First-principles data

At the r2SCAN meta-GGA level, tetragonal In3Fe2La12 (No. 139) shows a Vzz at the Fe nucleus of -3.81 ×10²¹ V/m² and an asymmetry parameter of the electric field gradient at Fe of 0.00. At the r2SCAN+U level, NaCa2CeO4 (I4/mmm) shows a formation energy of -3.1 eV/atom. According to r2SCAN+U, tetragonal Fe4OF6 (No. 137) has a band gap pressure coefficient of 15.5 meV/GPa, a theoretical derivative of the band gap with respect to ln V of -1.95 eV, a theoretical volume deformation potential of the minimum direct band gap of -2.00 eV, a d ln μ/d ln V of the magnetic moment μ of 0.07 and a bulk modulus of 126 GPa. According to r2SCAN meta-GGA, cubic SnTaHf6 (No. 200) has a 5d orbital population per Hf atom (occupied states) of 3.1, an occupied Hf 5d band centre relative to EF of -1.49 eV, a 5d orbital population per Ta atom (occupied states) of 3.9, an occupied Ta 5d band centre relative to EF of -1.45 eV, a 5s orbital population per Sn atom (occupied states) of 1.3 and an occupied Sn 5s band centre relative to EF of -8.31 eV. At the r2SCAN meta-GGA level, AgPdO2 (P2/m) shows a G of 35.2 GPa, an elastic modulus of 97.1 GPa, a Poisson's ratio (μ) of 0.38, a ρ of 7.75 g/cm³, a bulk modulus of 131 GPa and a universal anisotropy index (5G_V/GR + KV/KR − 6) of 2.6. At the r2SCAN shifted to the HSE06 gap level, tetragonal Ag5LuF8 (No. 82) shows a theoretical offset of the absorption onset above the band gap of 0.74 eV, a direct absorption onset at α = 10 μm⁻¹ of 4.98 eV, a direct absorption coefficient at 589 nm of 0.00 per μm and a theoretical maximum power conversion efficiency of a 0.5 μm thick solar cell from direct absorption of 3.5 %. At the r2SCAN+rVV10 level, triclinic C6H8F5NS (No. 2) shows an elastic modulus c24 of 0.8 GPa, an elastic modulus c25 of -2.6 GPa, an elastic modulus c26 of 1.2 GPa, an elastic modulus c34 of -1.5 GPa, an elastic modulus c35 of 1.8 GPa and an elastic modulus c36 of -0.7 GPa. According to r2SCAN+rVV10 shifted to the HSE06 gap, triclinic CsPH (No. 1) has a static refractive index n(0) of 1.90, an ε_inf of 3.61, a real part of the complex refractive index at 589 nm of 2.01, a long-wavelength birefringence of 0.183, a birefringence Δn at 589 nm of 0.243 and a V-number of 9.6.